- amorphous HfO2 with 6.7 OH per nm², reaction O-[C3H9Si]* + ZrCp(NMe2)3 → O-Zr(C5H5)(NMe2)2* + [C3H9Si]NMe2 (ZrCp(NMe2)3 = (cyclopentadienyl)tris(dimethylamido)zirconium) at a full inhibitor layer of (dimethylamino)trimethylsilane (bound by SiMe3(NMe2) + H* → SiC3H9* + C2H7N; 2.5 per nm²), 1.19 nm² cell: ωB97M-V//r2SCAN+rVV10 (remark: not checked against measurements; a higher saddle may lie on the way; from a constrained structure, not a true saddle; one patch of a glass that a learned potential made) ΔE‡ relative to the separated reactants 1.77 eV, activation energy from the adsorbed state 2.69 eV
- clean (100)-oriented TiN surface, reaction MoO2Cl2 → MoO2Cl* + Cl* at a full inhibitor layer of 1,2-ethanedithiol (bound by ethanedithiol → C2H5S2* + ½ H2; 3.4 per nm²), less one molecule per cell,, cell footprint 1.78 nm²: r2SCAN+rVV10 (remark: not checked against measurements; an unconfirmed saddle; the reference layer relaxed to a lower form) ΔE‡ relative to the separated reactants -2.38 eV, activation energy from the adsorbed state 0.99 eV, ΔETS, inhibited minus uninhibited surface, each at its best site 1.57 eV
- clean W(110), reaction Hf(NMe2)4 → C8H23HfN4* + H* (by C-H scission; Hf(NMe2)4 = tetrakis(dimethylamido)hafnium) at a full inhibitor layer of (dimethylamino)dimethyl(octyl)silane (bound by SiMe2(nOct)(NMe2) → SiC11H26N* + CH3*; 1.3 per nm²), cell footprint 1.48 nm²: r2SCAN+rVV10 (remark: not checked against measurements) ΔE‡ relative to the separated reactants 0.25 eV, activation energy from the adsorbed state 1.00 eV, ΔETS, inhibited minus uninhibited surface, each at its best site 3.86 eV, reaction energy from the separated reactants to the adsorbed products -0.63 eV
- amorphous SiO2 film surface with an areal OH density of 4.1/nm², reaction O-H* + Ru(EtCp)(NC4H4) → O-Ru(EtCp)* + pyrrole (Ru(EtCp)(NC4H4) = (ethylcyclopentadienyl)(pyrrolyl)ruthenium) at a full inhibitor layer of (dimethylamino)trimethylsilane (bound by SiMe3(NMe2) + H* → SiC3H9* + C2H7N; 2.8 per nm²), cell footprint 1.45 nm²: HSE06-D3(BJ)//r2SCAN+rVV10 (remark: not checked against measurements; one patch of a glass that a learned potential made; the slab has a lower form) ΔE‡ relative to the separated reactants 0.22 eV, activation energy from the adsorbed state 0.90 eV, ΔETS, inhibited minus uninhibited surface, each at its best site 0.62 eV, E(separated products) − E(separated reactants) 1.20 eV
- clean Cu(111), reaction HfCp(NMe2)3 → Hf(C5H5)(NMe2)2* + NMe2* (HfCp(NMe2)3 = (cyclopentadienyl)tris(dimethylamido)hafnium) at a full inhibitor layer of butyltrihydroxysilane (bound by Si(nBu)(OH)3 → SiC4H11O3* + ½ H2; 5.4 per nm²), less one molecule per cell,, cell footprint 1.48 nm²: optB88-vdW//r2SCAN+rVV10 (remark: not checked against measurements; a surface atom is drawn up, over an unknown barrier; from a constrained structure, not a true saddle; the inhibitors move aside, over an unknown barrier; the reference layer relaxed to a lower form) ΔE‡ relative to the separated reactants 3.13 eV, activation energy from the adsorbed state 3.91 eV, ΔETS, inhibited minus uninhibited surface, each at its best site 3.53 eV
- clean Ru(0001), reaction HfCp2Me2 → Hf(C5H5)Me2* + C5H5* (HfCp2Me2 = bis(cyclopentadienyl)dimethylhafnium) at a full inhibitor layer of 3-hexyne (bound by hexyne → C6H9* + ½ H2; 3.2 per nm²), cell footprint 1.57 nm²: optB88-vdW//r2SCAN+rVV10 (remark: not checked against measurements; from a constrained structure, not a true saddle) ΔE‡ relative to the separated reactants 3.37 eV, activation energy from the adsorbed state 4.19 eV